Calculated properties

the surface reaction CH<sub>3</sub>CH_ads → CH<sub>3</sub>C_ads + H_ads on single-crystal Ir(111) was studied in r2SCAN+rVV10//rev-vdW-DF2 (remark: the same calculation in rev-vdW-DF2 missed its lab check; the saddle is mainly another motion than the bond's breaking), where its forward barrier E<sub>a</sub>,fwd, referenced to the adsorbed reactant equals 0.02 eV.